{"compound": "herzenbergite (tin(II) sulfide)", "system": "tin interstitial", "method": "r2SCAN+rVV10 with HSE06 band edges", "(4+/3+) CTL above the VBM [eV]": 0.11, "(4+/3+) CTL below the CBM [eV]": 1.07, "(3+/2+) CTL above the VBM [eV]": 0.16, "(3+/2+) CTL below the CBM [eV]": 1.02, "(2+/0) CTL above the VBM [eV]": 0.74, "(2+/0) CTL below the CBM [eV]": 0.44}